First-principles data

GGA-PBEsol gives Sc2MnRh3(0 1 0) (Cmmm) (19.7 Å thin film) an average nearest-neighbor distance of 2.641 angstrom, a vertical distance between the film's topmost and bottommost nuclei of 17.57 angstrom and a shortest interatomic distance of 2.531 angstrom.
r²SCAN gives rutile molybdenum dioxide(1 1 0) (13.1 Å thin film) an average nearest-neighbor distance of 1.968 angstrom, a vertical distance between the film's topmost and bottommost nuclei of 12.32 angstrom and a shortest interatomic distance of 1.908 angstrom.
r²SCAN predicts that the (11-20) surface of ScPt4Al3 (R-3m) (6.4 Å film) has an average nearest-neighbor distance of 2.557 angstrom, a vertical distance between the film's topmost and bottommost nuclei of 4.620 angstrom and a shortest interatomic distance of 2.487 angstrom.
r²SCAN predicts that YSc2InN4(1 1 0) (Imma) (9.2 Å thin film) has an average nearest-neighbor distance of 2.244 angstrom, a vertical distance between the film's topmost and bottommost nuclei of 7.178 angstrom and a shortest interatomic distance of 2.160 angstrom.
HSE06 predicts that the (001) surface of AgNO3 (P21212) (15.3 Å film) has an average nearest-neighbor distance of 1.479 angstrom, a vertical distance between the film's topmost and bottommost nuclei of 14.36 angstrom and a shortest interatomic distance of 1.235 angstrom.
r²SCAN gives the (110) surface of IrNiCu4 (P4/mmm) (9.2 Å film) an average nearest-neighbor distance of 2.465 angstrom, a vertical distance between the film's topmost and bottommost nuclei of 7.351 angstrom and a shortest interatomic distance of 2.385 angstrom.
r²SCAN gives Ti2V4W3(11-20) (P-3m1) (8.7 Å thin film) an average nearest-neighbor distance of 2.558 angstrom, a vertical distance between the film's topmost and bottommost nuclei of 6.611 angstrom and a shortest interatomic distance of 2.491 angstrom.
r²SCAN gives Cu5Ge(1 0 0) (C2/m) (7.6 Å thin film) an average nearest-neighbor distance of 2.432 angstrom, a vertical distance between the film's topmost and bottommost nuclei of 6.096 angstrom and a shortest interatomic distance of 2.409 angstrom.
r²SCAN predicts that Pd2Ni2Zn3(10-11) (R-3m) (3.5 Å thin film) has an average nearest-neighbor distance of 2.425 angstrom, a vertical distance between the film's topmost and bottommost nuclei of 2.675 angstrom and a shortest interatomic distance of 2.405 angstrom.
r2SCAN+D3(BJ) predicts that an isolated sheet of In3Ga3Se4Te2 (Cm) (2L) has an average nearest-neighbor distance of 2.563 angstrom, a separation of the outermost nuclei along the surface normal of 14.17 angstrom and an average interlayer distance d of 8.566 angstrom.
r²SCAN predicts that Y2ZrSb3(1 0 0) (I4/mmm) (8.5 Å thin film) has an average nearest-neighbor distance of 2.947 angstrom, a vertical distance between the film's topmost and bottommost nuclei of 6.844 angstrom and a shortest interatomic distance of 2.834 angstrom.
r²SCAN predicts that YPd5Al2(1 0 0) (I4/mmm) (6.1 Å thin film) has an average nearest-neighbor distance of 2.599 angstrom, a vertical distance between the film's topmost and bottommost nuclei of 4.269 angstrom and a shortest interatomic distance of 2.478 angstrom.
r²SCAN gives TaWGe(10-10) (P-62m) (18.3 Å thin film) an average nearest-neighbor distance of 2.594 angstrom, a vertical distance between the film's topmost and bottommost nuclei of 16.60 angstrom and a shortest interatomic distance of 2.464 angstrom.
r²SCAN gives Cu2FeAlO4(10-10) (P-3m1) (4.9 Å thin film) an average nearest-neighbor distance of 1.835 angstrom, a vertical distance between the film's topmost and bottommost nuclei of 4.333 angstrom and a shortest interatomic distance of 1.806 angstrom.
HSE06 predicts that Sr4CaO5(1 1 0) (I4/m) (16.9 Å thin film) has an average nearest-neighbor distance of 2.437 angstrom, a vertical distance between the film's topmost and bottommost nuclei of 15.71 angstrom and a shortest interatomic distance of 2.293 angstrom.
r²SCAN gives ScPt2Si(0 1 0) (Cmcm) (14.6 Å thin film) an average nearest-neighbor distance of 2.516 angstrom, a vertical distance between the film's topmost and bottommost nuclei of 13.36 angstrom and a shortest interatomic distance of 2.388 angstrom.